Simulation summary

crystal  case  method  remark  transition-state energy relative to that on the clean surface, both referenced to the gas phase [eV]
reaction Mo(PhMe)2* → Mo(cyclo[C(CH2)CHCHCHCHCH])(PhMe)* + H* on Mo(110) precovered with 9.1 O per nm²  1.75 nm² surface supercell  r2SCAN+rVV10//rev-vdW-DF2  the same calculation in rev-vdW-DF2 missed its lab check on clean surfaces' barriers; the barrier may be too high, as the path starts above the reactants' lowest state; the layer rearranges into a higher form than its reference, and a lower one may exist; it binds differently on the clean surface; the clean surface's cell may differ in width  1.27
reaction N2H4* → 2 NH2* on Ru(10-15) precovered with 1.2 dmbd per nm²  1.69 nm² cell, dmbd: 2,3-dimethylbutadiene  rev-vdW-DF2  this method missed its lab check on clean surfaces' barriers; the clean surface's cell may differ in width  0.31
reaction Ir(MeCp)(chd)* → Ir(chd)* + (MeCp)* on Ir(211) precovered with 5.5 H per nm²  1.82 nm² cell, chd: 1,3-cyclohexadiene  optB88-vdW//rev-vdW-DF2  the same calculation in rev-vdW-DF2 missed its lab check on clean surfaces' barriers; it binds differently on the clean surface  0.69
CH3CH(CH3)OH* decomposition to CH3CH(CH3)O* and H* on the (111) face of rhodium carrying 1.9 acetylacetonate groups per square nanometer  1.57 nm² cell, acac: acetylacetonate  rev-vdW-DF2  this method missed its lab check on clean surfaces' barriers; the barrier may be too high, as the path starts above the reactants' lowest state; the clean surface's cell may differ in width  0.05
Ta(CH3)3Cl2* → Ta(CH3)3Cl* + Cl* step on Si-terminated TaSi2(10-12) at a CH3 precoverage of 6.5 nm⁻²  1.53 nm² surface supercell  rev-vdW-DF2  this method missed its lab check on clean surfaces' barriers; the saddle has no imaginary mode on a rigid slab; the surface itself rearranges; the layer rearranges into a higher form than its reference, and a lower one may exist; it binds differently on the clean surface  2.34
the reaction Ru(acac)2(CO)2* → Ru(CH3C(O)CC(CH3)O)(acac)(CO)2* + H* on Al-terminated RuAl(100) precovered with 1.9 acac per nm²  1.61 nm² cell, acac: acetylacetonate  r2SCAN+rVV10//rev-vdW-DF2  the same calculation in rev-vdW-DF2 missed its lab check on clean surfaces' barriers  -0.18
surface step CoCl2* + H* → CoCl* + HCl* on the Si-terminated CoSi2(111) surface carrying 10.8 preadsorbed H per nm²  1.12 nm² surface supercell  optB88-vdW//rev-vdW-DF2  the same calculation in rev-vdW-DF2 missed its lab check on clean surfaces' barriers; the layer rearranges into a higher form than its reference, and a lower one may exist; the clean surface's value is doubtful; the barrier may be too low, as DFT didn't follow the whole path  0.45
the reaction SiH2I2* → SiH2I* + I* on Si-terminated tetragonal MoSi2(112) precovered with 3.6 (Cp) per nm²  1.65 nm² cell  RPBE//rev-vdW-DF2  the layer rearranges into a higher form than its reference, and a lower one may exist; the search may have missed a lower arrangement of the layer; the clean surface's cell may differ in width  1.88